DFT results

- ScLu<sub>2</sub>O<sub>3</sub> in No. 59, spin-orbit: if heavy: the Boltzmann equation for a metal (r2SCAN, scaled by Ziman's formula, with PBEsol's spin-orbit correction) phonon contribution to the resistivity at 77 K from Ziman's formula with the r2SCAN functional and any spin-orbit coupling (SOC) correction 5.58 uOhm cm
- Al<sub>3</sub>MgAc in No. 119, spin-orbit: if heavy: the Boltzmann equation for a metal (r2SCAN, scaled by Ziman's formula, with PBEsol's spin-orbit correction) phonon contribution to the resistivity at 77 K from Ziman's formula with the r2SCAN functional and any spin-orbit coupling (SOC) correction 4.29 uOhm cm